formula & symmetry & case & method & remark & result \\
\hline
Ba2MnZn2As2O2 & #139 & +1% biaxial (001) strain at constant perpendicular cell length & AM05 & - & magnetic moment per atom 0.54 μB/atom \\
ε-Bi2O3 & - & (100)-plane biaxial strain: -1.5% & r2SCAN meta-GGA & without LO-TO splitting & highest Γ-point phonon frequency 615 cm-1 \\
CsOsF6 & #148 & uniaxial strain ε = +3% along [1-100] & GAM & - & average volume per atom 19.5 Å³/atom \\
Na2ThAs2 & #164 & - & WC & doubtful & reciprocal of the direction-averaged inverse hole effective mass 0.939 m_0 \\